Calculated properties

Within PET-MAD-S 1.6 (machine-learned potential), Zn2PbP2 (P-4m2) is found to have a shear modulus (Hill average) of 5.16 GPa, a Young's modulus (Hill average) of 15.10 GPa, an elastic constant C11 of 83.05 GPa, an elastic constant C12 of 73.16 GPa, an elastic constant C13 of 55.07 GPa and an elastic constant C33 of 99.99 GPa.

ZrSiO4 (zirconium orthosilicate) (I41/amd, #141) (+3% biaxial strain in the (100) plane, other dimensions held) was studied in HSE06@PBE, where its calculated band gap equals 6.42 eV. When unstrained ZrSiO4 (body-centred tetragonal, I41/amd) is measured, the band gap is 6.5 eV (approximate experimental value).

LiAgGeS3 (P21) (+2% biaxial strain in the (001) plane) was studied in GLLB-SC, where its calculated band gap equals 2.67 eV.

ClILi6O2 (P4/mmm, #123) was studied in DFT (PBE), where its hole mass (harmonic mean over directions) equals 1.103 m_e.

AlBi2FeO6 (C2/m, #12) was studied in r2SCAN meta-GGA, where its magnetic moment equals 0.25 μB per atom.

As3La4 (I-43d, #220) was studied in PET-OMat-S (machine-learned potential), where its volume equals 28.0 Å³ per atom.

Within DFT (PBEsol), GeNi6Pt2Si7 (Pm, #6) (-1% biaxial strain in the (001) plane) is found to have a density of states within about 0.4 eV of the Fermi level of 0.316 states/eV per atom.

AlInN4Sc2 (Fmmm, #69) was studied in DFT (PBEsol), where its energy relative to the Pmm2 order equals 8.914 meV/atom.

Within PET-OMat-S (machine-learned potential), Ag2AlCo (R-3m, #166) is found to have a shear modulus (Hill average) of 31.09 GPa, a Young's modulus (Hill average) of 85.38 GPa, an elastic constant C11 of 162.6 GPa, an elastic constant C12 of 99.29 GPa, an elastic constant C13 of 79.57 GPa and an elastic constant C33 of 168.0 GPa.

C2K2O6Zn (R-3m, #166) was studied in HSE06 hybrid DFT, where its calculated smallest direct gap equals 4.901 eV.

HfSnS2Se2 (P3m1) (-3% biaxial strain in the (0001) plane) was studied in DFT-LDA (remark: doubtful: the gap is so narrow that the bands may be crossed or inverted), where its calculated band gap equals 0.03 eV.

K2MoCl6 (Fm-3m) (+0.75% biaxial strain in the (111) plane) was studied in DFT (PBE), where its density of states within about 0.2 eV of the Fermi level equals 0.562 states/eV per atom, its spin polarisation near the Fermi level equals 100 % and its largest spin moment on one atom equals 1.694 μB.

HfN4TiZr2 (Pmm2, #25) (+2% biaxial strain in the (001) plane) was studied in r2SCAN meta-GGA, where its density of states within about 0.2 eV of the Fermi level equals 0.305 states/eV per atom, its energy relative to the unstrained cell equals 15.48 meV/atom and its mean in-plane stress, positive in tension equals 10.79 GPa.

Within DFT (PBEsol), AsGaInSb (Pmm2, #25) (on the lattice of InGaPSb) (remark: without LO-TO splitting) is found to have a highest zone-center phonon of 239 cm⁻¹.

Zr6PdZn (Pm-3) was studied in SevenNet-0 (machine-learned potential), where its bulk modulus equals 98 GPa.

Within WC, CaMg4Y (P-6m2, #187) (+1.6% biaxial strain in the (0001) plane, other dimensions held) is found to have a density of states within about 0.4 eV of the Fermi level of 0.840 states/eV per atom, an energy relative to the unstrained cell of 3.833 meV/atom and a mean in-plane stress, positive in tension of 1.421 GPa.

Within PBE+D3, As2HgK2Zn (P-6m2, #187) is found to have a volume of 28.8 Å³ per atom.

Hf2LaNaO6 (I-42m, #121) was studied in r2SCAN meta-GGA, where its formation energy equals -3.61 eV per atom.

Within GLLB-SC, CdF4Zn (Cmmm, #65) (at 3 GPa) is found to have a calculated smallest direct gap of 5.999 eV.

PbHgSeTe (R3m) was studied in PET-OMAD-S (machine-learned potential) (remark: without LO-TO splitting), where its highest zone-center phonon equals 148 cm⁻¹.

Ag2C4N4S4Zn (C2/c, #15) (+1.5% uniaxial strain along [100]) was studied in DFT (PBE), where its calculated band gap equals 3.14 eV.

Within rev-vdW-DF2, Y3Al2InN6 (P31m) is found to have a formation energy of -1.27 eV per atom.

Within PBE+D4, MgZn3O4 (P3m1) (+3% biaxial strain in the (0001) plane, other dimensions held) is found to have an electron effective mass of 0.18 electron masses.

CIn2S (P3m1, #156) (+2% biaxial strain in the (0001) plane, other dimensions held) was studied in HSE06 hybrid DFT, where its calculated band gap equals 0.40 eV.